First-principles data

When CaMgPd₂Si₂ (#164) is calculated with PET-OMat-S (machine-learned potential), the formation energy is -0.68 eV per atom.